Simulation summary

rhombohedral As1 Ca2 Rh3 (R3̄m), -1% biaxial strain in the (0001) plane by r2SCAN (remark: without LO-TO splitting) => maximum zone-center phonon frequency (no LO-TO splitting) 276 cm-1
Sc2ZrPt3 (Immm) by PBEsol (remark: without LO-TO splitting) => maximum zone-center phonon frequency (no LO-TO splitting) 229 cm-1
rhombohedral As4 B2 Ga3 Sb1 (R3m) by PET-MAD-S 1.6 (machine-learned potential) (remark: without LO-TO splitting) => maximum zone-center phonon frequency (no LO-TO splitting) 650 cm-1
In4GaP5 (I-4), -1.5% uniaxial strain along [100] by HSE06 (remark: without LO-TO splitting) => maximum zone-center phonon frequency (no LO-TO splitting) 360 cm-1
orthorhombic Ir1 Ni5 (Cmmm), -2.25% biaxial strain in the (010) plane, other dimensions held by SevenNet-l3i5 (machine-learned potential) (remark: without LO-TO splitting) => maximum zone-center phonon frequency (no LO-TO splitting) 314 cm-1
rhombohedral Al3 As2 Ga2 P3 (R3m) by GFN1-xTB (tight binding) (remark: without LO-TO splitting) => maximum zone-center phonon frequency (no LO-TO splitting) 399 cm-1
tetragonal Hf1 N2 O1 Ti1 (I4mm), -1.6% biaxial strain in the (110) plane by PBEsol (remark: without LO-TO splitting) => maximum zone-center phonon frequency (no LO-TO splitting) 854 cm-1
tetragonal Li2 Mg1 Si1 Te4 (I4̄2m) by PBEsol (remark: without LO-TO splitting) => maximum zone-center phonon frequency (no LO-TO splitting) 381 cm-1
cubic Ag4 Pd1 Y1 (F4̄3m) by HSE06 (remark: without LO-TO splitting) => maximum zone-center phonon frequency (no LO-TO splitting) 261 cm-1
orthorhombic Au6 Hg2 Pt3 Zn1 (Cmm2), +2% biaxial strain in the (100) plane by r2SCAN (remark: without LO-TO splitting) => maximum zone-center phonon frequency (no LO-TO splitting) 174 cm-1
monoclinic Cd2 S1 Te3 Zn2 (C2) by PBEsol (remark: without LO-TO splitting) => maximum zone-center phonon frequency (no LO-TO splitting) 287 cm-1
rhombohedral Mn1 Ru1 (R3̄m) by PBEsol (remark: not the ground state; doubtful; without LO-TO splitting) => maximum zone-center phonon frequency (no LO-TO splitting) 255 cm-1
PbCd5Te6 (R3) by PBEsol (remark: without LO-TO splitting) => maximum zone-center phonon frequency (no LO-TO splitting) 153 cm-1
monoclinic O6 Pb1 V2 (C2/m) by MACE-MPA-0 (machine-learned potential) (remark: doubtful: it relaxed to a cell whose proportions differ from the given one's by over 8%; without LO-TO splitting) => maximum zone-center phonon frequency (no LO-TO splitting) 968 cm-1
rhombohedral C2 Mg1 Mn1 O6 (R3̄) by PBEsol (remark: without LO-TO splitting) => maximum zone-center phonon frequency (no LO-TO splitting) 1422 cm-1
VGeP (P4/nmm) by PBEsol (remark: without LO-TO splitting) => maximum zone-center phonon frequency (no LO-TO splitting) 410 cm-1